Simulation summary

Q: What does PBEsol give for CeMo6Se6S2 (R-3)?
A: The formation energy from the elements is -0.84 eV atom⁻¹.

Task: estimate the r2SCAN+rVV10 result for orthorhombic antiperovskite Ca3AsN.
Answer: formation energy from the elements -1.33 eV atom⁻¹

Q: What does r2SCAN give for cubic CsBa7Zr8O24 (Pm-3m)?
A: The formation energy from the elements is -3.47 eV atom⁻¹.

Task: estimate the r2SCAN result for tetragonal ZrTa8S (P4/nmm).
Answer: formation energy from the elements -0.31 eV atom⁻¹

Task: estimate the HSEsol result for triclinic Ni8OSe15 (P1).
Answer: formation energy from the elements -0.52 eV atom⁻¹

Q: What does PBEsol give for CrB-type tantalum monoboride?
A: The formation energy from the elements is -0.88 eV atom⁻¹.

Q: What does r2SCANh give for stannite Cu2HgGeS4?
A: The formation energy from the elements is -0.41 eV atom⁻¹.

Task: estimate the r2SCAN result for orthorhombic PbSc2O4 (Pnma).
Answer: formation energy from the elements -3.03 eV atom⁻¹

Q: What does r2SCAN give for hexagonal FeW7Se16 (P-6m2)?
A: The formation energy from the elements is -0.52 eV atom⁻¹.

Task: estimate the r2SCAN+rVV10 result for orthorhombic LaRh2As (Pnma).
Answer: formation energy from the elements -0.94 eV atom⁻¹

Task: estimate the r2SCAN+rVV10 result for tetragonal NdScSi (I4/mmm).
Answer: formation energy from the elements -0.72 eV atom⁻¹

Task: estimate the r2SCAN result for hexagonal K5Au3Hf4O12 (P-62m).
Answer: formation energy from the elements -2.45 eV atom⁻¹

Task: estimate the B3LYP result for CaCd11Zn11BeO24 (P1).
Answer: formation energy from the elements -1.50 eV atom⁻¹

Q: What does r2SCAN give for IrSn4 (P3121)?
A: The formation energy from the elements is -0.17 eV atom⁻¹.

Q: What does r2SCAN+rVV10 give for tetragonal KSr3N8 (P4/mmm)?
A: The formation energy from the elements is -0.59 eV atom⁻¹.

Q: What does r2SCAN give for LaSnGe (Cmcm)?
A: The formation energy from the elements is -0.73 eV atom⁻¹.

Q: What does r2SCAN give for Ti3Ni (P42/nbc)?
A: The formation energy from the elements is -0.17 eV atom⁻¹.

Task: estimate the r2SCAN result for monoclinic MnPd4In (P2/m).
Answer: formation energy from the elements -0.49 eV atom⁻¹

Q: What does r2SCAN give for monoclinic Li2CuGaAl2Ge6N12 (Pc)?
A: The formation energy from the elements is -0.57 eV atom⁻¹.

Task: estimate the r2SCAN+rVV10 result for monoclinic Cs3Ga2Mo3Te7 (C2/m).
Answer: formation energy from the elements -0.70 eV atom⁻¹

Q: What does r2SCAN give for hexagonal CrRe3C2 (P-6m2) (no spin)?
A: The formation energy from the elements is -0.02 eV atom⁻¹.

Task: estimate the r2SCAN result for orthorhombic rubidium dititanate (Cmce).
Answer: formation energy from the elements -2.86 eV atom⁻¹

Task: estimate the r2SCAN+rVV10 result for monoclinic TiNb6Se13 (P2_1/m).
Answer: formation energy from the elements -1.06 eV atom⁻¹

Task: estimate the r2SCAN+rVV10 result for cubic LiNiSb (F-43m).
Answer: formation energy from the elements -0.35 eV atom⁻¹